DFT results

## TiHfC2 in R3m
SevenNet-0 (machine-learned potential) results
incompressibility: 167 GPa

## hcp Ta in No. 194
MS2 results
mean density of states in a window of roughly ±0.2 eV centred on EF: 1.240 states/eV per atom
avg. Fermi velocity vF: 4.832 10⁵ m/s
ΔE vs. BCC: 298.1 meV atom⁻¹

## WRe2SnTe8 in No. 6, at p = 2 GPa
PBE+D3(BJ) results
mean density of states in a window of roughly ±0.4 eV centred on EF: 0.582 states/eV per atom

## alpha-Bi2SeO5, [001] axis strained uniaxially by +1%
optB88-vdW results
conduction-band effective mass: 0.60 mₑ

## YSc4InN6 in No. 38
rev-vdW-DF2 results
calculated min. direct gap: 1.043 eV

## L10 FeNi, (001) in-plane biaxial strain of +2%
PBEsol results
mean density of states in a window of roughly ±0.2 eV centred on EF: 0.657 states/eV per atom
avg. Fermi velocity vF: 4.448 10⁵ m/s
spin polarisation of the electronic states near the Fermi level: -47.99 %
maximum local spin moment: 2.608 μB
mean in-plane stress σ∥ (positive = tensile): 5.688 GPa
experimental value: unstrained Fe0.5Ni0.5 (alloy, Fm-3m): ordered moment = 2.54 μB (single crystal, for Fe, 300 K, disordered, neutron scattering)

## MoS2, 2D sheet, uniaxial strain εyy = +0.8%, y in-plane and ⊥ shortest lattice vector
SevenNet-l3i5 (machine-learned potential) results
remark: without LO-TO splitting
highest Γ-point phonon frequency: 467 cm^-1

## α-quartz SiO2, (0001) biaxial strain, ε∥ = +2.4%, ε⊥ = 0
PBE results
lowest optical phonon frequency at Γ (imaginary shown as negative): 68.74 cm^-1
mean electronic dielectric constant ε∞: 2.360
experimental value: unstrained SiO2 (α-quartz, P3121): electronic permittivity = 2.4